First-principles data

[DFT-r2SCAN] IrPdCuSn (space group F-43m): Drude plasma energy ħΩ_p = 6.16 eV, r.m.s. Fermi speed = 7.01 ×10⁵ m/s, ρλ = 10.0 ×10⁻¹⁶ Ω m²
[DFT-r2SCAN] SrMgIrZn (space group R3m, rhombohedral): reflectivity (450 nm) = 59 %, reflectivity (550 nm) = 56 %, reflectivity (633 nm) = 54 %, reflectivity (650 nm) = 53 %
[DFT-r2SCAN] Sc₂Ir₅AlSi₂ (space group P4/mbm, tetragonal): bare Drude plasma energy = 4.45 eV, smallest principal Drude plasma energy ħω_p = 1.77 eV, lowest plasmon energy ħω_pl = 20.26 eV, percentage of solar radiation absorbed by an opaque slab = 44 %, VLT (10 nm film) = 29 %, hyperbolic bandwidth = 0.37 eV
[DFT-r2SCAN] BaCoGe₃ (space group I4mm, tetragonal): volume per atom = 20.2 Å³ per atom